Compound, Symmetry, Method, Direction-averaged hole mass m_h (harmonic mean) [m₀]
trigonal Zn2KRbP2, "P-3m1, trigonal", DFT-LDA, 0.198